Simulation summary

crystal; symmetry; system; functional; result
InZn3Zr2; Fmmm, #69; -; r2SCAN; "first-neighbor distance r(Zn–Zn) 2.46 Å; Zn–In nearest-neighbor distance 2.62 Å; Zr–Zn nearest-neighbor distance 2.94 Å; Zr–In nearest-neighbor distance 3.03 Å"
NaGd2CuS4; Cmcm; -; r2SCAN; "electron DOS mass m_de 1.3 m₀; conduction band effective density of states N_c at 300 K 3.9e+19 cm^-3; energy of the next same-spin conduction band above the lowest conduction band 0.00 eV; hole eff. mass 1.1 m₀; DOS effective mass m*_DOS (holes) 2.0 m₀; N_V (300 K) 7e+19 cm^-3"
In5PtY; P4/mmm, #123; -; r2SCAN; "CIELAB lightness L* 83; color coordinate a* -3; CIELAB b* 3; metric chroma C*_ab 4"
Ni2Mn3WP6O24; P1, #1; -; r²SCAN+U; "shear modulus μ 38.1 GPa; Young modulus 103 GPa; Poisson's ratio (μ) 0.35; density ρ 3.91 g/cm3; incompressibility K 107 GPa; universal elastic anisotropy (A_U) 0.90"
Ga3Pt4ScBa2; P-4m2, #115; -; r2SCAN; "ε″ (interband, 0.5 eV) 82; ε″ (interband, 0.75 eV) 43; ε″ (interband, 1 eV) 26; ε″ (interband, 1.25 eV) 29; ε″ (interband, 1.5 eV) 23; ε″ (interband, 2 eV) 10"
CuIr2B; Cmcm, #63; iridium-193 Mössbauer spectra; r2SCAN; Ir isomer shift relative to Ir metal -0.56 mm/s
Sc4CP; C2/c, #15; -; r2SCAN; "Bader volume averaged over Sc sites 16.5 Å^3; Bader volume averaged over C sites 21.0 Å^3; Bader volume averaged over P sites 30.0 Å^3"
AuNiCa4; C2/c, #15; -; r2SCAN; formation enthalpy -0.3 eV per atom